Calculations on K₂PbF₂Cl₂ in I4/mmm with DFT-r2SCAN yield an electron effective mass of 0.62 m0.
Calculations on BaPbHgO2Br2 in Cm with DFT-r2SCAN yield an electron effective mass of 0.80 m0.
Calculations on InGa₄N₅ (indium gallium nitride) in Imm2 with DFT-PBEsol yield an electron effective mass of 0.12 m0.
Calculations on Pb4Cd2S3Se3 in C2/m with GLLB-SC (remark: doubtful) yield an electron effective mass of 0.20 m0.
With DFT-PBEsol, we obtain for K₂MgHfTe₄ (potassium magnesium hafnium telluride) in I4̄2m an electron effective mass of 1.11 m0.
With LDA (VWN), we obtain for Sr₂AlVO₆ (strontium aluminum vanadium oxide) in Fm3̄m (remark: doubtful) an electron effective mass of 1.17 m0.
Calculations on Rb₂HgSiSe₄ in I4̄2m with TASK yield an electron effective mass of 0.97 m0.
With DFT-HSE06, we obtain for Ag₂ZnSiSe₂S₂ in C2 an electron effective mass of 0.19 m0.
With DFT-PBEsol, we obtain for RbSrCO3F in P-6m2 an electron effective mass of 0.56 m0.
Calculations on Pd₂Te₂IBr₃ in Pm with r2SCAN+D3(BJ) (remark: doubtful: the gap is so narrow that the bands may be inverted) yield an electron effective mass of 0.50 m0.
With GLLB-SC, we obtain for GaAlN₂ (gallium aluminum nitride) in P3m1 (P = 3 GPa) an electron effective mass of 0.26 m0.
Calculations on MgGa₂SnN₄ (magnesium gallium tin nitride) in Pmm2 with DFT-r2SCAN yield an electron effective mass of 0.15 m0.